Task: estimate the r2SCANh result for rhombohedral ScPaSe$_{4}$ in No. 166.
Answer: net magnetic moment 0.0 μB/atom

Task: estimate the r²SCAN result for hexagonal Hf$_{2}$GaC in No. 194.
Answer: net magnetic moment 0.0 μB/atom

Task: estimate the r2SCAN+rVV10 result for tetragonal Sr$_{10}$Sb$_{4}$O$_{3}$ in No. 139.
Answer: net magnetic moment 0.0 μB/atom

Q: What does r2SCAN+rVV10 give for orthorhombic LaY$_{2}$TaO$_{7}$ in No. 63?
A: The net magnetic moment is 0.0 μB/atom.